| crystal | space group | functional | band gap of the HSE06 run from which G0W0 starts [eV] |
|---|---|---|---|
| Sr2CuTeO6 | I4/m | DFT (HSE06) | 3.54 |